Compound & Space group & Theory & Result \\
\hline
rubidium lead tin chloride Rb$_{3}$Pb$_{2}$SnCl$_{9}$ & P$\bar{3}$m1 & DFT-HSE06 & calculated minimum direct energy gap 2.12 eV; calculated band gap including spin-orbit coupling 1.11 eV; calculated minimum direct band gap with spin-orbit coupling 1.11 eV \\
intermetallic LaIrAl$_{2}$ & R$\bar{3}$m & DFT-r2SCAN & CIELAB lightness L* 74; CIELAB a* (+ red, − green) 6; b* (CIELAB color) -1; chroma (C*$_{ab}$) 6 \\
manganese iron carbide Mn$_{4}$FeC$_{2}$ & C2 & DFT-r2SCAN & magnetization 0.57 T; spin polarization at E$_{F}$ 19 % \\
barium platinum gold antimonide BaPtAuSb$_{2}$ & P2$_{1}$/m & r2SCAN+rVV10 & average Bader volume of Ba 25.9 Å3; average Bader volume of Pt 24.3 Å3; average Bader volume of Au 26.6 Å3; average Bader volume of Sb 24.7 Å3 \\
gold vanadium selenide Au$_{3}$VSe$_{4}$ & P$\bar{4}$3m & r2SCAN+rVV10 & valence-band separation E$_{v1}$ − E$_{v2}$ 0.00 eV \\
intermetallic Fe$_{13}$Ni$_{3}$ & Amm2 & DFT-r2SCAN & avg. Bader charge (Fe) 0.08 e; avg. Bader charge (Ni) -0.36 e \\
Y3Zn4Al2 & C2/m & DFT-r2SCAN & reflectivity (450 nm) 35 %; reflectivity (550 nm) 43 %; reflectivity (633 nm) 56 %; reflectivity (650 nm) 57 % \\
rubidium potassium cadmium arsenide Rb$_{2}$K$_{2}$CdAs$_{2}$ & R$\bar{3}$m & r2SCAN+rVV10 & electron DOS effective mass 0.26 m₀; effective DOS N$_{c}$ (T = 300 K) 3.2e+18 cm⁻³; CB1–CB2 separation 1.89 eV; hole effective mass m$_{p}$* 2.5 m₀; effective hole mass for density of states calculations 4.9 m₀; effective density of states in the valence band at 300 K 2.7e+20 cm⁻³ \\
Ba3Ca(CN2)N2 & Pnma & r2SCAN+SOC & spin-orbit-induced spin splitting in the valence band 0.00 meV; linear spin-splitting coefficient for holes 0.00 eV Å; conduction-band spin splitting Δ$_{c}$ 0.00 meV; conduction-band spin-splitting constant α 0.00 eV Å \\
Ag5Au6Zn & C2/m & DFT-r2SCAN & ω$_{p}$ 7.78 eV; root mean square (RMS) electron velocity on the Fermi surface 12.0 ×10⁵ m/s; ρ$_{0}$ × λ 10.1 ×10⁻¹⁶ Ω m²; minimum plasma frequency 7.25 eV; Drude plasma energy (maximum over directions) 8.18 eV; resistivity scaling figure of merit ρλ for the best axis 9.13 ×10⁻¹⁶ Ω m² \\
indium molybdenum oxide InMoO$_{4}$ & P2$_{1}$/c & r2SCAN+U & effective density of states in the valence band at 300 K 2.6e+20 cm⁻³; VB1–VB2 splitting in the spin channel of the VBM 0.00 eV; energy distance to the opposite-spin VBM 1.49 eV \\
Na3Bi3US8 & R-3m & r2SCAN+rVV10 & electron DOS effective mass 4.1 m₀; effective DOS N$_{c}$ (T = 300 K) 2.1e+20 cm⁻³; separation between the lowest conduction band and the next one of the same spin 0.00 eV; hole effective mass m$_{p}$* 13 m₀; effective hole mass for density of states calculations 7.3 m₀; effective density of states in the valence band at 300 K 4.9e+20 cm⁻³ \\
Ni2AlO4 & Fd-3m & r2SCAN+U & normalized volume derivative of the magnetic moment, (V/M)(dM/dV) 0.56; bulk modulus B 208 GPa \\
Rb2Pu2ZrTe6 & C2/m & r2SCAN+rVV10 & electron DOS effective mass 15 m₀; effective DOS N$_{c}$ (T = 300 K) 1.5e+21 cm⁻³; separation between the lowest conduction band and the next one of the same spin 0.00 eV; hole effective mass m$_{p}$* 0.58 m₀; effective hole mass for density of states calculations 1.0 m₀; effective density of states in the valence band at 300 K 2.6e+19 cm⁻³ \\
SiTe & P$\bar{3}$m1 & r2SCAN+rVV10 & atomic volume 25.8 A^3/atom \\
intermetallic BaZnInGa$_{2}$ & Imm2 & DFT-r2SCAN & number of electrons in occupied 5p states per Ba atom 5.9; normalized first moment of the occupied Ba 5p projected density of states about E$_{F}$ -13.57 eV; number of electrons in occupied 3d states per Zn atom 10; normalized first moment of the occupied Zn 3d projected density of states about E$_{F}$ -7.45 eV; number of electrons in occupied 5s states per In atom 1.3; normalized first moment of the occupied In 5s projected density of states about E$_{F}$ -5.43 eV \\
Ba2GdUO6 & Fm-3m & r2SCAN+U shifted to the HSE06 gap & direct absorption onset at α = 10 μm⁻¹ 5.70 eV; optical absorption coefficient for vertical transitions at a wavelength of 589 nm 0.00 per μm; ideal solar cell efficiency for a 0.5 μm thick absorber with direct absorption only 0.0 % \\
intermetallic Ba$_{8}$Ga$_{7}$ & P2$_{1}$3 & DFT-r2SCAN & linear pressure coefficient of E$_{g}$ -23.2 meV/GPa; calculated band-gap deformation potential dE_g/d ln V 0.54 eV; calculated logarithmic volume derivative of the minimum direct bandgap 0.54 eV; normalized volume derivative of the magnetic moment, (V/M)(dM/dV) 0.72; bulk modulus B 23.3 GPa \\
cesium yttrium actinium oxide Cs$_{4}$YAc$_{3}$O$_{8}$ & R$\bar{3}$m & r2SCAN shifted to the HSE06 gap & ordinary refractive index at 589 nm 1.95; n (E ∥ c, λ = 589 nm) 1.90 \\
C$_{15}$H$_{18}$ClF$_{2}$NO & C2 & r2SCAN+rVV10 & hull distance 225 meV per atom; cohesive energy 4.67 eV atom⁻¹; ρ 1.53 g/cc \\
lanthanum rhodium silicide LaRh$_{2}$Si & Cmcm & DFT-r2SCAN & avg. Bader charge (La) 1.56 e; avg. Bader charge (Rh) -1.08 e; avg. Bader charge (Si) 0.61 e \\
Nb$_{2}$Tl$_{5}$S$_{4}$Br$_{9}$ & Immm & r2SCAN+rVV10 & CBM effective mass 2.90 m₀ \\
BaGeSe$_{3}$ & C2/m & r2SCAN+rVV10 & electric field gradient V$_{zz}$ at Ba 7.55 ×10²¹ V/m²; EFG asymmetry parameter η at the Ba site 0.41; magnitude of C$_{Q}$(Ba) 43.1 MHz; position of the highest-frequency peak in the barium NQR spectrum 22.1 MHz; electric field gradient V$_{zz}$ at Ge -5.71 ×10²¹ V/m²; EFG asymmetry parameter η at the Ge site 0.95 \\
intermetallic Sc$_{4}$Ni$_{2}$RuGa & R$\bar{3}$m & DFT-r2SCAN & bulk modulus K 112 GPa \\
C16H8BrClF3NO & P-1 & r2SCAN+rVV10 & valence-band separation E$_{v1}$ − E$_{v2}$ 0.16 eV \\
barium yttrium bromide BaYBr$_{4}$ & C2/c & r2SCAN+rVV10 & hyperbolic bandwidth 1.49 eV; mean ε2 over 800–2500 nm (interband only, no Drude term) 1.8 \\
titanium oxide Ti$_{3}$O$_{4}$ & Fmm2 & r2SCAN+U & avg. Bader charge (Ti) 1.87 e; avg. Bader charge (O) -1.40 e \\
C$_{10}$H$_{16}$Cl$_{4}$Se & C2/c & r2SCAN+rVV10 & electric field gradient V$_{zz}$ at Se 43.5 ×10²¹ V/m²; EFG asymmetry parameter η at the Se site 0.77 \\
intermetallic Sc$_{6}$PdCu$_{5}$ & Cmmm & DFT-r2SCAN & number of electrons in occupied 3d states per Sc atom 1.9; normalized first moment of the occupied Sc 3d projected density of states about E$_{F}$ -1.98 eV; number of electrons in occupied 4d states per Pd atom 9.3; normalized first moment of the occupied Pd 4d projected density of states about E$_{F}$ -3.79 eV; number of electrons in occupied 3d states per Cu atom 9.7; normalized first moment of the occupied Cu 3d projected density of states about E$_{F}$ -3.34 eV \\
zirconium gold germanide ZrAuGe & Pnma & DFT-r2SCAN & Zr-4d N(E$_{F}$) per eV per Zr atom 0.86; Au-5d N(E$_{F}$) per eV per Au atom 0.10; Ge-4s N(E$_{F}$) per eV per Ge atom 0.014; Ge-4p N(E$_{F}$) per eV per Ge atom 0.12 \\
palladium silver germanide Pd$_{5}$AgGe$_{2}$ & Immm & DFT-r2SCAN & avg. Bader charge (Pd) -0.21 e; avg. Bader charge (Ag) 0.07 e; avg. Bader charge (Ge) 0.50 e \\
RhSn4 & I41/acd & DFT-r2SCAN & average Bader volume of Rh 20.2 Å3; average Bader volume of Sn 24.0 Å3 \\